Calculated properties

r2SCAN run on MnFe3SiN5 (Cc, #9) finished: volume per atom = 10.9 A^3/atom